Calculated properties

| formula | symmetry | case | functional | remark | result |
|---|---|---|---|---|---|
| Sr5N2Se2 | C2/m | (110) surface, 9.2 Å film | DFT-PBEsol | - | E_vac − E_VBM 3.57 eV |
| Co2V2O7 | C2/m | - | DFT-r2SCAN | - | maximum local spin moment 2.597 μB |
| AgSe2NbO7 | Cmcm, no. 63 | Sb_Se defect, 1/8 substitution | optB88-vdW | - | total spin magnetic moment of the cell 1 μB; maximum local spin moment 0.231 μB |
| indium gallium arsenide (InGaAs2) | Pmm2, no. 25 | neutral As_Ga defect (site 1 of 2), 24-atom supercell | r2SCAN+D3(BJ)-ATM | - | calculated highest occupied to lowest unoccupied eigenvalue gap 0.000 eV |
| In5GaP4As2 | P-4m2, no. 115 | Sb_P defect (next to 4 In), 1/8 substitution | AK13 | - | calculated max. energy gap near EF 1.070 eV; calculated highest occupied to lowest unoccupied eigenvalue gap 1.070 eV |
| Ca-Mg-Y compound CaMgY2 | - | film with its surfaces parallel to the (110) planes, around 8 Å in thickness, indices relative to the ordered structure's axes, outermost Ca exchanged for Ba | DFT-PBEsol | - | workfunction 2.73 eV |
| Co-Ga-Al compound Co4Ga3Al | P4/mmm, no. 123 | (110) slab, slab thickness = 4.0 Å | DFT-r2SCAN | doubtful | workfunction 4.52 eV |
| calcium scandium antimonide (CaScSb) | P4/nmm, no. 129 | neutral Xe_i defect, 24-atom supercell | DFT-HSE06 | - | DOS near EF (about ±0.4 eV) 0.518 states/eV per atom |
| sodium ruthenium bismuth oxide (NaRuBi2O6) | P2_1/c, no. 14 | (001) slab, slab thickness = 4.0 Å | DFT-HSE06 | not the ground state | surface energy σ 0.72 J m⁻² |
| Y-Co-Ni compound Y3Co2Ni | P4/mmm, no. 123 | (110) slab, slab thickness = 4.7 Å | DFT-HSE06 | doubtful | DOS near EF (about ±0.2 eV) 0.484 states/eV per atom |
| YLu3Sc4In4O2 | Amm2, no. 38 | - | SevenNet-0 (machine-learned potential) | - | mean atomic volume 22.5 Å³ per atom |
| ZrSe2Br2 | P-1, no. 2 | 2D slab, number of layers: 2 | rVV10 | - | calculated minimum vertical band gap 1.320 eV |
| Cd6S2Se3Te | P31m, no. 157 | (10-10) slab, slab thickness = 12.9 Å | HSE12s | - | E_vac − E_VBM 6.32 eV |
| Mn-Co compound MnCo3 | P-6m2, no. 187 | (11-20) slab, slab thickness = 4.9 Å | DFT-r2SCAN | - | magnetic moment 2.38 μ_B/atom |
| barium manganese tungsten oxide (BaMnWO6) | P312, no. 149 | neutral He_i defect, 27-atom supercell | r2SCAN+rVV10 | - | total spin magnetic moment of the cell 9 μB; maximum local spin moment 2.637 μB |
| scandium zirconium nitride (ScZr5N6) | C2/m, no. 12 | (010) slab, slab thickness = 4.8 Å | HISS | - | DOS near EF (about ±0.2 eV) 0.493 states/eV per atom |
| A15 Nb3Pt | Pm-3n | Cu substituting for Pt, 1 in 8 | r2SCAN+rVV10 | - | energy of substitution 1.89 eV |
| In4Ga2P5As | Cm | Se substituting for P (site 2 of 5), 1 in 15 | PET-MAD-S 1.6 (machine-learned potential) | - | energy of substitution -0.37 eV |
| Ta-Mo compound Ta4Mo3 | R3m, no. 160 | - | EAM (force field) | - | mean atomic volume 16.9 Å³ per atom |
| Sr-Sc-Hf-Pt compound SrScHfPt2 | I-4m2, no. 119 | - | DFT-r2SCAN | - | cell parameter a 4.575 Å; unit cell dimension c 11.14 Å; ρ 9.987 g/cc; avg. NN distance rNN 2.861 Å; minimum atomic pair distance r_min 2.700 Å |
| alpha-PbO2-type germania | Pbcn, no. 60 | Li_Ge defect, 1/8 substitution | DFT-r2SCAN | - | total spin magnetic moment of the cell 3 μB; maximum local spin moment 0.571 μB |
| Hf2Si | I4/mcm | Cu substituting for Hf, 1 in 16 | r2SCAN+SOC | - | DOS near EF (about ±0.4 eV) 0.545 states/eV per atom |
| zirconium monosulfide (ZrS) | P4/nmm, no. 129 | Lu_Zr defect, 1/16 substitution | MACE-MPA-0 (machine-learned potential) | - | energy of substitution -0.66 eV |
| hafnium cobalt silicide (HfCoSi) | Pnma, no. 62 | (001) slab, slab thickness = 3.5 Å | DFT-PBEsol | - | surface energy σ 2.66 J m⁻² |